Calculated properties

Crystal  Space group  Functional  Result  experiment
monoclinic Zr3InN5  Cm, No. 8  r2SCAN  mass per unit volume 6.28 g cm⁻³; energy above the convex hull of competing phases 85 meV per atom; atomisation energy per atom 6.17 eV atom⁻¹  -
triclinic GeSe3  P1, No. 1  r2SCAN+rVV10  mass per unit volume 4.71 g cm⁻³; energy above the convex hull of competing phases 19 meV per atom; atomisation energy per atom 3.25 eV atom⁻¹  Ge0.25Se0.75 (alloy, amorphous): density = 4.35 g/cm³
In5Si2  P-3m1  r2SCAN  mass per unit volume 5.90 g cm⁻³; atomisation energy per atom 3.04 eV atom⁻¹; density of states at the Fermi level 0.28 per eV per atom  -
rhombohedral B7C6N7  R3m, No. 160  r2SCAN  mass per unit volume 3.50 g cm⁻³; atomisation energy per atom 6.95 eV atom⁻¹  -
hexagonal technetium trioxide  P6/mmm, No. 191  r2SCAN  mass per unit volume 4.25 g cm⁻³; energy above the convex hull of competing phases 62 meV per atom; atomisation energy per atom 5.08 eV atom⁻¹; density of states at the Fermi level 0.51 per eV per atom  -
triclinic VCu3S3  P1, No. 1  r2SCAN+rVV10  mass per unit volume 5.08 g cm⁻³; energy above the convex hull of competing phases 128 meV per atom; atomisation energy per atom 4.33 eV atom⁻¹; density of states at the Fermi level 0.16 per eV per atom  -
Sc2Mn3Co  P63/mmc  PBEsol  mass per unit volume 6.59 g cm⁻³; energy above the convex hull of competing phases -8 meV per atom; density of states at the Fermi level 0.87 per eV per atom  -
tetragonal chromium(II) selenide  I4/mmm, No. 139  r2SCAN  mass per unit volume 4.74 g cm⁻³; energy above the convex hull of competing phases 173 meV per atom; atomisation energy per atom 3.55 eV atom⁻¹  CrSe (hexagonal, P63/mmc): density = 6.1 g/cm³ (298 K)
orthorhombic ZnBaO  Cmcm, No. 63  r2SCAN  mass per unit volume 6.35 g cm⁻³; energy above the convex hull of competing phases 41 meV per atom; atomisation energy per atom 3.94 eV atom⁻¹; density of states at the Fermi level 0.10 per eV per atom  -
orthorhombic silicon monoxide  Cmcm, No. 63  r2SCAN+rVV10  mass per unit volume 2.81 g cm⁻³; energy above the convex hull of competing phases 448 meV per atom; atomisation energy per atom 5.68 eV atom⁻¹  SiO (phase not stated): density = 2.1 g/cm³
AgGaS2  R-3m  PBEsol  mass per unit volume 5.87 g cm⁻³; energy above the convex hull of competing phases 136 meV per atom; density of states at the Fermi level 0.14 per eV per atom  AgGaS2 (chalcopyrite, I-42d): density = 4.72 g/cm³ (X-ray)
monoclinic V3O4F  Cc, No. 9  r2SCAN+U  mass per unit volume 4.58 g cm⁻³  -
orthorhombic AlCu3As2  Amm2, No. 38  r2SCAN+rVV10  mass per unit volume 6.19 g cm⁻³; energy above the convex hull of competing phases 36 meV per atom; atomisation energy per atom 3.88 eV atom⁻¹; density of states at the Fermi level 0.23 per eV per atom  -
rhombohedral C5HB2N2  R-3m, No. 166  r2SCAN+rVV10  mass per unit volume 2.60 g cm⁻³; energy above the convex hull of competing phases 39 meV per atom; atomisation energy per atom 6.87 eV atom⁻¹  -
orthorhombic AlB3C3  Pnma, No. 62  r2SCAN  mass per unit volume 2.31 g cm⁻³; energy above the convex hull of competing phases 112 meV per atom; atomisation energy per atom 6.45 eV atom⁻¹  -
orthorhombic VLa6N  Cmcm, No. 63  r2SCAN  mass per unit volume 5.90 g cm⁻³; atomisation energy per atom 4.48 eV atom⁻¹; density of states at the Fermi level 0.83 per eV per atom  -